| compound | case | theory | remark | N 1s core-level shift (CLS) referenced to N with 2 C and one Sn as bonded neighbors in the isolated Sn(NMe2)4 molecule [eV] |
|---|---|---|---|---|
| dried amorphous SiO<sub>2</sub> substrate with exposed, strained silicon sites and 1.4 × 10¹⁴ free OH groups per cm² | N atom (bonded to 2 C and Sn, and to Si of the surface; one of 2 alike) of intact adsorbed Sn(NMe2)4, coverage = 0.69/nm2 | PBEsol ΔSCF on r2SCAN+rVV10 geometries | not checked against measurements; one small patch, and a learned potential made the glass; the surface is metastable, as it has a lower form | 1.63 |